| crystal | case | functional | remark | segregation energy from a substitutional site in bulk HfO2 (negative if bound) [eV] |
|---|---|---|---|---|
| N in place of O at the (011) twin boundary in m-HfO2 | substituting for O 1.9 Å from the boundary plane, charge -1, one solute atom per 1.13 nm² | r2SCAN | not checked against measurements; no finite-size charge correction; the two grains differ in potential | -0.33 |